Calculated properties

NaAlPb2O6 (R3), Li substituting for Na, 1 in 4 | DFT (r2SCAN) | substitution energy E_sub -0.53 eV
4H(b)-tantalum(IV) selenide, substitutional Ge on the Se site (Ge_Se) (site 1 of 2), 1/24 substitution | PET-OMAD-S (machine-learned potential) (remark: doubtful: it includes the strain energy of another functional's geometry) | substitution energy E_sub 2.06 eV
MgLaY (I4mm, no. 107), substitutional Cd on the Mg site (Cd_Mg), 1/9 substitution | hybrid DFT (HSE06) | substitution energy E_sub -0.45 eV
Hf₄CN (I4₁md, no. 109), substitutional B on the N site (B_N), 1/6 substitution | hybrid DFT (HSE06) (remark: doubtful: it includes the strain energy of another functional's geometry) | substitution energy E_sub 2.85 eV
TaVAl₆ (P4/mmm, no. 123), substitutional Ti on the Ta site (Ti_Ta), 1/4 substitution | PET-OMAD-S (machine-learned potential) | substitution energy E_sub -0.45 eV
ZrSbSe (C2/m, no. 12), substitutional Mo on the Sb site (Mo_Sb), 1/10 substitution | DFT (PBEsol) | substitution energy E_sub 3.04 eV
orthorhombic palladium monosilicide, substitutional Mg on the Pd site (Mg_Pd), 1/16 substitution | DFT (PBEsol) | substitution energy E_sub 1.90 eV
MgHg₃S₄ (P-43m, no. 215), substitutional In on the Mg site (In_Mg), 1/4 substitution | DFT (PBEsol) | substitution energy E_sub 1.80 eV
rock-salt magnesium selenide, substitutional Lu on the Mg site (Lu_Mg), 1/27 substitution | vdW-DF-cx (remark: doubtful: it includes the strain energy of another functional's geometry) | substitution energy E_sub -0.37 eV
CaAl₂Te₄ (Cccm, no. 66), substitutional Ge on the Al site (Ge_Al), 1/12 substitution | hybrid DFT (HSE06) | substitution energy E_sub 1.92 eV
TaMoSe2Te2 (P3m1), Br substituting for Te (site 1 of 4), 1 in 12 | rVV10 | substitution energy E_sub 0.00 eV
karrooite (MgTi2O5) (Cmcm), Si substituting for O (next to 2 Mg and 2 Ti), 1 in 30 | DFT (r2SCAN) | substitution energy E_sub 10.83 eV
SiO₂ (silicon(IV) oxide) (P6₃22, no. 182), substitutional Nb on the Si site (Nb_Si), 1/12 substitution | hybrid DFT (HSE06) (remark: doubtful: it includes the strain energy of another functional's geometry) | substitution energy E_sub 2.33 eV
CaAu₂In₂ (P-1, no. 2), substitutional Cd on the In site (Cd_In) (5-fold site), 1/12 substitution | PET-OMat-S (machine-learned potential) | substitution energy E_sub 0.14 eV
ZrVAg (P4/nmm), W substituting for V, 1 in 8 | r2SCAN-L (remark: doubtful: it includes the strain energy of another functional's geometry) | substitution energy E_sub -0.05 eV
BaHf₃N₄ (P6₃/mmc, no. 194), substitutional C on the N site (C_N) (3-fold site), 1/24 substitution | DFT (PBEsol) | substitution energy E_sub 2.63 eV
SrPt4In (F-43m), Tl substituting for In, 1 in 4 | DFT (PBEsol) | substitution energy E_sub 0.34 eV
TiAl₂ (Cmmm, no. 65), substitutional As on the Al site (As_Al) (site 3 of 3), 1/24 substitution | PET-OMat-S (machine-learned potential) | substitution energy E_sub 0.22 eV
LiAlSi2O6 (C222), S substituting for O (3-fold site), 1 in 18 | PBEsol+D3(BJ) (remark: doubtful: it includes the strain energy of another functional's geometry) | substitution energy E_sub 3.80 eV
Mn (Fm-3m), Cr substituting for Mn, 1 in 27 | DFT (PBEsol) | substitution energy E_sub 0.27 eV
Sc2Pt4AlSi3 (P-4m2), Sb substituting for Si (8-fold site), 1 in 12 | hybrid DFT (HSE06) | substitution energy E_sub 0.83 eV
Na5GaGe2 (P21/m), Pb substituting for Ga, 1 in 4 | DFT (r2SCAN) | substitution energy E_sub 1.03 eV
PbSnSeTe (R-3m, no. 166), substitutional S on the Te site (S_Te) (next to 6 Sn), 1/8 substitution | PET-OMAD-S (machine-learned potential) | substitution energy E_sub -0.12 eV
Pt₂Si (diplatinum silicide) (P31m, no. 157), substitutional Ta on the Pt site (Ta_Pt) (4-fold site), 1/18 substitution | DFT (r2SCAN) (remark: doubtful: it includes the strain energy of another functional's geometry) | substitution energy E_sub 1.78 eV